Compound	Space group	System	Method	Remark	Result
ZrIrRhIn	I-4m2, tetragonal	-	DFT (r2SCAN)	-	near-Fermi-level density of states (DOS, window half-width ≈ 0.2 eV) 0.253 states/eV per atom; ⟨v_F⟩ 7.481 10⁵ m/s; direction-averaged Drude plasma frequency 4.798 eV; bare in-plane plasma frequency ω_p,ab 1.775 eV; c-axis Drude plasma frequency 7.923 eV; (ρλ)_avg over directions 16.94 10⁻¹⁶ Ω m²
SrAgCu2	R-3m, rhombohedral	-	mBEEF	-	near-Fermi-level density of states (DOS, window half-width ≈ 0.2 eV) 0.374 states/eV per atom; ⟨v_F⟩ 7.443 10⁵ m/s
A15 Nb3Te	-	-	DFT-PBEsol	-	near-Fermi-level density of states (DOS, window half-width ≈ 0.2 eV) 0.560 states/eV per atom
MgLaPt	P4/nmm, tetragonal	-	hybrid DFT (HSE06)	-	near-Fermi-level density of states (DOS, window half-width ≈ 0.2 eV) 0.556 states/eV per atom
Sc2AgGa3	Pmm2, orthorhombic	under an applied pressure of 8 GPa	vdW-DF3-opt1	-	near-Fermi-level density of states (DOS, window half-width ≈ 0.2 eV) 0.550 states/eV per atom
Zr6GaGe	P-6m2	-	hybrid DFT (HSE06)	doubtful	near-Fermi-level density of states (DOS, window half-width ≈ 0.2 eV) 0.453 states/eV per atom
SnP	R-3m, rhombohedral	-	BEEF-vdW	-	near-Fermi-level density of states (DOS, window half-width ≈ 0.2 eV) 0.046 states/eV per atom
ScS	P-6m2	-	hybrid DFT (HSE06)	-	near-Fermi-level density of states (DOS, window half-width ≈ 0.2 eV) 1.116 states/eV per atom; ⟨v_F⟩ 2.773 10⁵ m/s
In2PSb	R3m	at 1.5 GPa	DFT (r2SCAN)	-	near-Fermi-level density of states (DOS, window half-width ≈ 0.2 eV) 0.029 states/eV per atom
Cr3S2	I4/mmm, tetragonal	-	optB86b-vdW	-	near-Fermi-level density of states (DOS, window half-width ≈ 0.2 eV) 1.168 states/eV per atom
RuPt2Zn	P4/mmm	-	rMS-RPBEl	-	near-Fermi-level density of states (DOS, window half-width ≈ 0.2 eV) 0.896 states/eV per atom; ⟨v_F⟩ 3.794 10⁵ m/s
PtPdNi2Si2	P3m1, trigonal	-	DFT (r2SCAN)	-	near-Fermi-level density of states (DOS, window half-width ≈ 0.2 eV) 0.357 states/eV per atom; direction-averaged Drude plasma frequency 5.358 eV; bare in-plane plasma frequency ω_p,ab 5.497 eV; c-axis Drude plasma frequency 5.069 eV; (ρλ)_avg over directions 12.14 10⁻¹⁶ Ω m²; basal-plane resistivity scaling figure of merit (ρ_0λ) 12.12 10⁻¹⁶ Ω m²
VAu4	I4/mmm, tetragonal	-	rSCAN	-	near-Fermi-level density of states (DOS, window half-width ≈ 0.2 eV) 0.626 states/eV per atom
Ba2RuZnO6	Fm-3m, cubic	-	DFT-PBEsol	not the ground state	near-Fermi-level density of states (DOS, window half-width ≈ 0.2 eV) 0.515 states/eV per atom; spin polarization near the Fermi level 86.34 %; Hill-averaged shear modulus G_H 61.51 GPa; polycrystalline Young's modulus (Hill) 161.2 GPa; largest local spin magnetic moment μ_spin 1.024 μB; ν_VRH 0.310
TiTaAl2	P2/m, monoclinic	-	PBEsol+SOC	-	near-Fermi-level density of states (DOS, window half-width ≈ 0.2 eV) 0.895 states/eV per atom; ⟨v_F⟩ 2.683 10⁵ m/s
Cu3Au-type Au3Li	-	-	hybrid DFT (HSE06)	-	near-Fermi-level density of states (DOS, window half-width ≈ 0.2 eV) 0.294 states/eV per atom; ⟨v_F⟩ 8.675 10⁵ m/s